## elpasolite ScLiK<sub>2</sub>F<sub>6</sub> (Fm-3m, #225)
r2SCAN shifted to the HSE06 gap results
direct absorption onset at α = 10 μm⁻¹: 9.73 eV
589 nm absorption coefficient due to k-conserving transitions: 0.00 per μm
ideal solar cell efficiency η (thickness L = 0.5 μm, direct absorption): 0.0 %

## Na2ThPuN4 (P2/m)
r2SCAN shifted to the HSE06 gap results
direct absorption onset at α = 10 μm⁻¹: 1.59 eV
ideal solar cell efficiency η (thickness L = 0.5 μm, direct absorption): 26.2 %